Simulation summary

| Compound | Symmetry | Case | Theory | Remark | Result |
|---|---|---|---|---|---|
| IrRhAl4 | C2/m | (010) surface, 7.1 Å film | r²SCAN | - | density of states within about 0.2 eV of the Fermi level 0.365 states/eV per atom |
| Ta5Nb2MoC8 | Pm | - | r²SCAN | - | volume 11 Å³/atom |
| Al2VTi | I4/mmm, no. 139 | Ti_V (q = 0) defect, 36-atom cell, from the pure elements | SCAN+rVV10 | doubtful: it includes the strain energy of another functional's geometry | formation energy -0.3 eV |
| Ni8Ca | I4/mmm, no. 139 | H_i (q = 0) defect, 27-atom cell | r²SCAN+rVV10 | - | density of states within about 0.4 eV of the Fermi level 1.040 states/eV per atom; spin polarisation near the Fermi level -72.40 %; net spin moment of the cell 13.92 μB; largest spin moment on one atom 0.709 μB |
| Ti3Se4 | C2/m | (010) surface, 5.2 Å film | r²SCAN | - | surface energy 0.7 J/m2 |
| ordered Cd0.4Hg0.2Zn0.4S(010) slab | Cm, no. 8 | 4.0 Å film | GGA-PBEsol | - | electron affinity 3.8 eV |
| AgMgF4 | P21/c, no. 14 | Vac_Mg (q = 0) defect, 24-atom cell, from the pure elements | r²SCAN+SOC | doubtful: it includes the strain energy of another functional's geometry | formation energy 10.3 eV |
| VNb17Be12 | P4/m, no. 83 | - | HISS | - | density of states within about 0.4 eV of the Fermi level 0.737 states/eV per atom |